First-principles data

amorphous In-Ga-Zn oxide (In:Ga:Zn = 3:2:1), Ga atom (bonded to 4 O; 2.64 Å from the defect) at interstitial H (charge -1; as a hydroxyl; nearest metals Zn at 2.3 Å, In at 2.5 Å, Ga at 2.6 Å, In at 2.8 Å and In at 3.4 Å) | r2SCAN meta-GGA (remark: such values missed their lab check; a learned potential made the glass; it may ionize in a larger cell; metals trap two of the electrons, and in HSE06 such forms are almost never as stable as charge +1) | ⁷¹Ga quadrupole coupling constant (C_Q) 8.1 MHz | asymmetry parameter of the nuclear quadrupole interaction 0.84
Mo/N-terminated β-Mo2N(001) with adsorbed Mo(CH3NCH2) | rev-vdW-DF2 (remark: this method missed its lab check) | formation energy relative to Mo(s), CH4(g), NH3(g) and H2(g) 2.67 eV
gas-phase complex formed between WCl5 and (CH3)3CNH2 before protolysis releases HCl and leaves W((CH3)3CNH)Cl4, doublet | PBE0-D3(BJ)//ωB97X-D3(BJ) (remark: not checked against measurements; strong spin-orbit coupling is left out) | enthalpy at 298 K with respect to the infinitely separated reactants -128.1 kJ/mol
I-covered Pt(111) at a coverage of 5.0 I atoms/nm², starting from the clean surface, reaction HI(g) → I(surface) + 1/2 H2(g), 0.80 nm² cell | rev-vdW-DF2//r²SCAN+rVV10 (remark: r2SCAN+rVV10 missed its lab check; r2SCAN+rVV10's magnetism here may be an artefact) | avg. reaction energy, zero to current coverage -1.63 eV
amorphous Al2O3 with 7.2 OH/nm², reaction [C5H9O2]* + Mo(CO)6 → [C5H9O2]Mo(CO)5* + CO at a full inhibitor layer of pivalic acid (bound by tBuCOOH + OH* → C5H9O2* + H2O; 3.6 per nm²), 1.11 nm² cell, gas at 10 Pa | transition-state theory on rev-vdW-DF2//r²SCAN+rVV10 (remark: not checked against measurements; one patch of a glass that a learned potential made; the slab has a lower form; with estimated vibrations) | Arrhenius activation energy of the surface reaction starting from the adsorbed state at 250 °C 1.90 eV | log10(k/s⁻¹) from the adsorbed state at 250 °C -6.1 | log10 kr (reverse reaction, kr in s⁻¹) at 250 °C 9.1 | log10 of the reactive sticking coefficient at 250 °C -20.6
EtSH adsorbed on amorphous SiO2 with 4.1 Si-CH3 per nm², coverage 0.69 per nm², intact | RPBE-D3//r²SCAN+rVV10 (remark: not checked against measurements; one small patch, and a learned potential made the glass) | adsorption energy E_ads (negative = exothermic) -0.55 eV
orthorhombic rhodium silicide [#62], (0 1 1) facet, outer planes as cut: Rh2/Rh2/Si2/Si2 at depths of 0.0/0.3/1.0/2.1 Å, axes: 5.6 × 3.1 × 6.4 Å | rev-vdW-DF2 (remark: not checked against measurements) | electron work function 4.94 eV
D513 Ni2Al3(11-20) / 7 atomic planes of N-terminated rock-salt TiN(111) / D513 Ni2Al3(11-20) junction, listed from the bottom up, matched at 3:14:3 surface cells, strained by up to 4.1%, each crystal's close-packed rows turned from the last one's by 17° then 17° | r²SCAN + Landauer transport (remark: this method missed its lab check on sharp joins of pure metals; an idealized interface; it has moments that may be an artifact; a lower structure may exist) | RA of the spin-up channel alone 13.4 fΩ m² | specific resistance for spin-down electrons 13.6 fΩ m²